Calculated properties

Formula, Symmetry, Case, Method, Remark, Result, observed
InGa2Al2P3Sb2, "Cm, No. 8", -, MACE-MPA-0 (machine-learned potential), -, polycrystalline P-wave velocity 4.945 km s⁻¹; polycrystalline transverse sound velocity 2.647 km s⁻¹; Debye temperature ΘD from the average sound velocity 301.7 K, -
Ti6AgSn, P-6m2, -, r2SCAN, -, volume 17 Å3/atom, -
LaZnGa, "Ima2, No. 46", -, r2SCAN, -, calculated electronic band gap 0.0 eV, -
Mg3HgO4, C2/m, -, r2SCAN, -, crystal density 6.563 g/cm^3; nearest-neighbor distance averaged over all atoms 2.106 Å; a 10.37 Å; b-axis length 3.089 Å; lattice parameter c 5.433 Å; angle between the a and c axes of the conventional cell 101.1 °, -
Ni3CuAl2, "P3m1, No. 156", -, PBEsol, -, calculated electronic band gap 0.0 eV, -
Cs2CoS2F, "P-3m1, No. 164", +2.25% axial strain along [0001] at fixed cross-section, PBEsol, -, energy difference ΔE with respect to the unstrained lattice 3.383 meV/atom; uniaxial tensile stress (negative in compression) 2.246 GPa, -
chalcopyrite InGaP2, -, -, DD-RSH-CAM, -, calculated minimum direct band gap 1.879 eV, "Ga0.5In0.5P (alloy, F-43m): band gap 1.85 eV (direct)"
Au2SnBr6, "R-3, No. 148", external pressure of 4 GPa, rVV10, without LO-TO splitting, highest phonon wavenumber at q = 0 (without LO–TO splitting) 200 1/cm, -
Ba2AgAs, "R-3m, No. 166", -, PET-OMat-S+D3(BJ) (machine-learned potential), -, ΔEf -0.6 eV per atom, -
L21 NbCo2Al, -, under +1.5% shear between [001] and [110], r2SCAN, -, nearest-neighbor distance averaged over all atoms 2.551 Å; d_min(Al–first shell) 2.549 Å; maximum first-shell Al–neighbour separation r_max 2.591 Å, -
K3H2Br, "P-3m1, No. 164", -, PBEsol+D3(BJ)-ATM, without LO-TO splitting, highest phonon wavenumber at q = 0 (without LO–TO splitting) 733 1/cm, -
AlTe, R-3m, +1.5% biaxial strain in the (0001) plane, PBEsol+D3, -, calculated minimum direct band gap 1.027 eV, -
NaLiSrSiO4, I-4, -3% biaxial strain in the (001) plane, PBEsol, without LO-TO splitting, highest phonon wavenumber at q = 0 (without LO–TO splitting) 870 1/cm, -
cubic diamond (carbon), -, -, LDA, -, calculated minimum direct band gap 5.614 eV, smallest direct gap 7.3 eV (diamond)
ZrTiB4, "P6/mmm, No. 191", 1:1 superlattice, HSE06, -, electronic DOS in a window of about ±0.4 eV centered on the Fermi energy 0.103 states/eV per atom, -
RbPtO6I, "P312, No. 149", biaxially strained by +0.8% in the (11-20) plane, r2SCAN, -, lowest zone-center optical phonon frequency (negative if imaginary) 65.03 1/cm; ⟨ε∞⟩ 3.688; orientationally averaged refractive index in the long-wavelength limit 1.920, -
Zr2SnS2Se4, "P3m1, No. 156", "ε_[11-20] = -2.4%, uniaxial", r2SCAN+D3(BJ), -, lowest zone-center optical phonon frequency (negative if imaginary) 21.04 1/cm, -
SnMgTe2, "P3m1, No. 156", -, rVV10, -, ΔEf -0.4 eV per atom, -
KCoO2, "P4/nmm, No. 129", biaxially strained by -1% in the (001) plane, r2SCAN, not the ground state, largest local spin magnetic moment μ_spin 2.807 μB; energy difference ΔE with respect to the unstrained lattice 1.737 meV/atom; direction-averaged in-plane stress σip (positive for tension) -1.961 GPa, -
C2GeSi7, "Imm2, No. 44", -, r2SCAN, -, polycrystalline transverse sound velocity 5.313 km s⁻¹; Debye temperature ΘD from the average sound velocity 692.7 K, -
SnSiGe2, Pmm2, -0.8% uniaxial strain along [100], SCAN+rVV10, -, energy difference ΔE with respect to the unstrained lattice 0.590 meV/atom; uniaxial tensile stress (negative in compression) -0.902 GPa, -
Zr2Hf2CoIrSi4, "C222, No. 21", constrained to the Zr2Ta2CoIrSi4 lattice, BEEF-vdW, -, calculated electronic band gap 0.0 eV, -
Sc2ZnSb, "Amm2, No. 38", constrained to the Y2ZnSb lattice, PBEsol, -, "electronic DOS in a window of about ±0.2 eV centered on the Fermi energy 0.876 states/eV per atom; avg. Fermi velocity vF 2.825 10⁵ m/s; orientationally averaged unscreened plasma frequency 2.861 eV; bulk resistivity × MFP, directional mean 18.82 10⁻¹⁶ Ω m²", -
Cu2PtNi, "Pmmm, No. 47", -, LDA, "doubtful: the average over energy may be far from the value at the Fermi level itself, and can even change the other way", electronic DOS in a window of about ±0.2 eV centered on the Fermi energy 1.299 states/eV per atom, -